First-principles data

When AuLaBaTe$_{3}$ in Cmcm is calculated with HSE06 hybrid DFT, the calculated largest spacing between adjacent energy levels near the Fermi level is 1.413 eV and the calculated E$_{gap}$ (HOMO-LUMO) is 1.413 eV.
When a neutral vacant O site (VO) (site 2 of 3) in GeO$_{2}$ (germanium dioxide) in Ima2 (36-atom cell) is calculated with HSE06 hybrid DFT, the calculated largest spacing between adjacent energy levels near the Fermi level is 4.712 eV and the calculated E$_{gap}$ (HOMO-LUMO) is 4.712 eV. When undoped GeO2 (rutile, P42/mnm) is measured, the band gap is 4.68 eV.